Ga₄Ni₃Pt in R3; LDA; density of electronic states g(E) within roughly 0.2 eV on either side of the Fermi level: 0.325 states/eV per atom
SnTiS₄ in P3m1, under uniaxial strain of -2.25% in the [112̄0] direction, other dimensions fixed; PBE+D3(BJ); strain energy Es: 4.971 meV/atom; σ_uniaxial (tensile > 0): -3.331 GPa
VSn₂Se₆, two-dimensional (2D) nanosheet, both in-plane lattice constants changed by +1.5%; PBE; net spin moment: 0.10 μB/atom
SnC2O6 in C2, +2.25% shear strain between [001] and [010]; CHGNet 0.3.0 (machine-learned potential); strain energy Es: 0.605 meV/atom; stress in shear: 0.835 GPa